When Fe5B2P [I4/mcm] is calculated with r2SCAN meta-GGA, the width of the hyperbolic frequency range is 0.00 eV and the average imaginary part of the interband relative permittivity (800–2500 nm) is 41.
We ran r2SCAN meta-GGA on Ni2Pd9Zn [P4/mmm] and found that its E_f is -0.1 eV/atom.